DFT results

Ta2Ni3Zn [P63/mmc] by DFT-r2SCAN => mean atoms-in-molecules (AIM) basin volume for Ta 15.0 Å^3, mean atoms-in-molecules (AIM) basin volume for Ni 12.3 Å^3, mean atoms-in-molecules (AIM) basin volume for Zn 11.6 Å^3
Mg2Au5Ga [I4/mmm] by DFT-r2SCAN => mean atoms-in-molecules (AIM) basin volume for Mg 5.6 Å^3, mean atoms-in-molecules (AIM) basin volume for Au 22.2 Å^3, mean atoms-in-molecules (AIM) basin volume for Ga 15.6 Å^3
Y7Au2Se2 [Imm2] by DFT-r2SCAN => mean atoms-in-molecules (AIM) basin volume for Y 20.4 Å^3, mean atoms-in-molecules (AIM) basin volume for Au 40.4 Å^3, mean atoms-in-molecules (AIM) basin volume for Se 33.2 Å^3
Ti8CO3 [C2/m] by DFT-r2SCAN => mean atoms-in-molecules (AIM) basin volume for Ti 13.1 Å^3, mean atoms-in-molecules (AIM) basin volume for C 12.8 Å^3, mean atoms-in-molecules (AIM) basin volume for O 10.3 Å^3
Sr3Ni2Ga3 [C2/m] by DFT-r2SCAN => mean atoms-in-molecules (AIM) basin volume for Sr 20.9 Å^3, mean atoms-in-molecules (AIM) basin volume for Ni 19.5 Å^3, mean atoms-in-molecules (AIM) basin volume for Ga 31.0 Å^3
Ba2Sn8Sb [P-1] by DFT-r2SCAN => mean atoms-in-molecules (AIM) basin volume for Ba 28.1 Å^3, mean atoms-in-molecules (AIM) basin volume for Sn 31.5 Å^3, mean atoms-in-molecules (AIM) basin volume for Sb 33.5 Å^3
CrV3Se8 [R-3m] by r2SCAN+rVV10 => mean atoms-in-molecules (AIM) basin volume for Cr 10.0 Å^3, mean atoms-in-molecules (AIM) basin volume for V 9.6 Å^3, mean atoms-in-molecules (AIM) basin volume for Se 26.4 Å^3
LaCeSi3 [Cmcm] by DFT-r2SCAN => mean atoms-in-molecules (AIM) basin volume for La 22.6 Å^3, mean atoms-in-molecules (AIM) basin volume for Ce 23.3 Å^3, mean atoms-in-molecules (AIM) basin volume for Si 22.4 Å^3
LaZnAl [Pnma] by DFT-r2SCAN => mean atoms-in-molecules (AIM) basin volume for La 24.4 Å^3, mean atoms-in-molecules (AIM) basin volume for Zn 23.3 Å^3, mean atoms-in-molecules (AIM) basin volume for Al 21.2 Å^3
PaNpO6 [I4/mmm] by DFT-r2SCAN => mean atoms-in-molecules (AIM) basin volume for Pa 16.7 Å^3, mean atoms-in-molecules (AIM) basin volume for Np 13.6 Å^3, mean atoms-in-molecules (AIM) basin volume for O 17.6 Å^3
Zr(NH3)F4 [P-1] by r2SCAN+rVV10 => mean atoms-in-molecules (AIM) basin volume for Zr 9.4 Å^3, mean atoms-in-molecules (AIM) basin volume for N 14.3 Å^3, mean atoms-in-molecules (AIM) basin volume for H 3.4 Å^3, mean atoms-in-molecules (AIM) basin volume for F 13.1 Å^3
C18H12Lu2O14 [P-1] by r2SCAN+rVV10 => mean atoms-in-molecules (AIM) basin volume for Lu 11.4 Å^3, mean atoms-in-molecules (AIM) basin volume for H 4.5 Å^3, mean atoms-in-molecules (AIM) basin volume for C 9.1 Å^3, mean atoms-in-molecules (AIM) basin volume for O 15.4 Å^3